crystal, case, functional, remark, result
otherwise H-covered Si(001)-2×1, "reaction AsH3(g) → AsH2* + H* (dissociative adsorption) at the two atoms of one dimer (bare Si and bare Si), 2.36 nm² cell", HSE06-D3(BJ)//r2SCAN+rVV10 with a CCSD(T) cluster correction, r2SCAN+rVV10 missed its lab check on barriers, activation energy from the adsorbed state 0.64 eV; transition state energy with respect to the isolated reactants -0.17 eV; reverse activation energy 2.47 eV
low-cristobalite SiO2(101) with 4.9 single silanol groups per square nanometre, "reaction O-MoCl4* + N2H4 → O-MoCl3(NHNH2)* + HCl (co-reactant's ligand exchange; following O-H* + MoCl5 → O-MoCl4* + HCl; the grafted Mo is bonded to one O of the surface), 1.63 nm² cell", r2SCAN+rVV10, this method missed its lab check on barriers; a lower path may exist, activation energy from the adsorbed state 1.40 eV; transition state energy with respect to the isolated reactants -0.41 eV; barrier for the back reaction of the adsorbed products 0.51 eV